Relaxed structures from a DFT study of the reaction Si3H8* → SiH3SiH2SiH2* + H* on Si-terminated NbSi2(10-12) precovered with 16.3 F per nm²

They can include metastable forms and reference structures, such as a clean host or a free molecule. Learned potentials proposed many of the starting structures, and made any amorphous part.

A slab (F25Nb27Si60), relaxed in rev-vdW-DF2 with the first 45 atoms held:
112
Lattice="14.3393 0 0 -4.658 10.7008 0 0 0 27.5" pbc="T T F"
Si 10.837 1.617 6
Si 6.56 2.243 6.037
Si -0.275 5.184 6
Si 9.787 5.81 6.037
Si 2.952 8.751 6
Si -1.325 9.377 6.037
Si 13.782 0.504 6.487
Si 2.67 4.071 6.487
Si 5.897 7.638 6.487
Nb 8.364 0.541 6.881
Si 4.105 1.081 6.863
Nb 11.592 4.108 6.881
Si 7.332 4.648 6.863
Nb 0.479 7.674 6.881
Si 10.559 8.215 6.863
Nb 0.284 2.986 7.313
Nb 3.511 6.553 7.313
Nb 6.738 10.12 7.313
Nb 1.702 0.082 7.744
Nb 4.929 3.648 7.744
Nb 8.156 7.215 7.744
Si 9.119 3.031 7.763
Si -1.993 6.598 7.763
Si 1.234 10.165 7.763
Si 12.238 1.901 8.138
Si 1.126 5.468 8.138
Si 4.353 9.035 8.138
Si 6.803 2.023 8.588
Si 2.526 2.649 8.626
Si 10.03 5.59 8.588
Si 5.753 6.216 8.626
Si -1.082 9.157 8.588
Si 8.981 9.783 8.626
Si 9.748 0.911 9.076
Si -1.364 4.478 9.076
Si 1.863 8.045 9.076
Nb 4.331 0.947 9.47
Si 0.071 1.487 9.451
Nb 7.558 4.514 9.47
Si 3.298 5.054 9.451
Nb 10.785 8.081 9.47
Si 6.525 8.621 9.451
Nb 10.589 3.393 9.901
Nb -0.523 6.96 9.901
Nb 2.704 10.526 9.901
Nb 11.982 0.499 10.281
Nb 0.878 4.064 10.327
Si 5.108 3.4 10.354
Si 8.322 6.983 10.35
Nb 4.092 7.617 10.395
Si -2.758 10.56 10.407
Si 11.423 5.861 10.728
Si 8.189 2.305 10.77
Si 0.328 9.424 10.827
Si 1.66 6.542 11.1
Si 9.252 9.593 11.119
Si 12.836 3.066 11.189
Si 6.006 6.036 11.202
Si 4.941 10.173 11.241
Si 2.788 2.409 11.256
Si 5.759 1.334 11.693
Si 8.975 4.917 11.654
Si -2.104 8.459 11.681
Nb 3.57 4.95 11.95
Nb 0.308 1.333 12.01
Nb 6.834 8.559 11.993
Si 10.328 1.886 12.062
Si -0.835 5.49 12.116
Si 2.458 9.219 12.091
Nb 6.699 3.829 12.442
Nb 9.885 7.393 12.401
Nb 3.51 0.232 12.559
Si 12.512 0.021 12.849
Si 1.2 4.265 12.914
Nb 11.161 4.41 12.894
Nb 8.011 0.825 12.954
Nb 0.168 7.857 12.963
Si 2.901 7.163 13.14
Si 12.353 2.246 13.487
F 7.81 7.297 13.543
F 4.579 3.837 13.6
F 0.693 2.808 13.68
F 5.705 8.661 13.924
F 9.852 8.943 14.134
Si -3.927 10.544 14.09
Si 4.002 2.243 14.223
Si 7.116 5.772 14.174
Si 4.883 10.011 14.545
F -2.371 10.133 14.518
Si 8.101 3.246 14.62
F 9.665 3.864 14.611
Si 11.368 6.788 14.571
F -1.464 7.516 14.598
F 3.454 7.753 14.551
F 6.603 0.207 14.706
Si 1.139 5.819 14.652
Si 0.377 10.346 14.661
F 11.809 5.227 14.939
F 5.763 6.247 14.873
F 10.864 0.124 15.045
F 8.641 1.695 14.959
F 0.782 8.746 14.961
F 2.81 2.786 15.144
F 5.255 2.302 15.25
F 8.207 5.892 15.36
F 0.186 0.386 15.492
F 2.409 5.642 15.623
F -0.046 5.521 15.702
F 10.811 7.281 15.979
F 4.303 9.599 15.973
F 7.554 3.529 16.094
F -0.192 10.648 16.125
